Calculated properties

Q: What does r²SCAN give for Ti₂TcSi [Fm3̄m]?
A: The E_form is -0.5 eV/atom.

Q: What does r²SCAN give for Ta₃Cr₃SiP₂ [P6̄2m]?
A: The net spin moment is 0.0 μB per atom.